Calculations on tetragonal hafnium oxide (-2.4% uniaxial strain along [001]) with HSE06@PBE yield a theoretical minimum direct energy gap of 6.336 eV. When unstrained HfO2 (phase not stated) is measured, the smallest direct gap is 5.9 eV.
With DFT (r2SCAN), we obtain for S5Ta2 (space group Cmmm, orthorhombic) (at 1.5 GPa) a longest S bond length in the first coordination shell of 2.524 angstrom and a dilatation ΔV/V of -2.173 %.
Calculations on AsBiCd2S6 (space group P-31c, trigonal) with DFT (LDA) (remark: doubtful: the gap is so narrow that the bands may be inverted) yield a m_e* of 0.75 mₑ.
With DFT (PBE), we obtain for NaLiSe (space group F-43m) (-1.5% biaxial strain in the (001) plane) (remark: without LO-TO splitting) a highest phonon wavenumber at q = 0 (without LO–TO splitting) of 248 cm⁻¹.
Calculations on N2TaZr (space group P3m1, trigonal) (at 6 GPa) with DFT (LDA) yield an average volume per atom of 13 Å³/atom.
Calculations on Sc2GeHfO7 (space group Cm) (+1% biaxial strain in the (001) plane) with DFT (r2SCAN) yield a longest Ge bond length in the first coordination shell of 1.797 angstrom and a perpendicular strain ε_⊥ along the (001) normal of -0.938 %.
Calculations on AuCa2N (space group Fm-3m, cubic) (at 7.5 GPa) with DFT (PBE) (remark: doubtful: the gap is so narrow that the bands may be inverted) yield a m_e* of 0.13 mₑ.
Calculations on ordered Sn0.25Ge0.75Se (space group Cm, monoclinic) with DFT (r2SCAN) yield a theoretical minimum direct energy gap of 0.188 eV.
Calculations on GeMoSi (space group I4mm, tetragonal) (+1.6% biaxial strain in the (001) plane) with DFT (PBEsol) yield an energy difference ΔE with respect to the unstrained lattice of 9.505 meV per atom and an avg. in-plane stress (+ = tension) of 6.746 GPa.
Calculations on ordered Zr0.5Hf0.5O2 (space group I-4m2, tetragonal) (-1.5% biaxial strain in the (001) plane) with DFT (PBEsol) (remark: doubtful) yield a harmonic average of the effective mass of holes over crystal directions of 1.281 mₑ.
Calculations on Heusler Co2MnSb with SevenNet-0 (machine-learned potential) yield an average volume per atom of 14 Å³/atom.
With revPBE, we obtain for MnRuCo2Pb2 (space group P-3m1) (+0.75% uniaxial strain along [1-100]) a DOS within ~0.2 eV of E_F of 0.557 states/eV per atom, a near-E_F spin polarization of 16.76 % and a largest single-site spin moment (m_max) of 3.391 Bohr magnetons.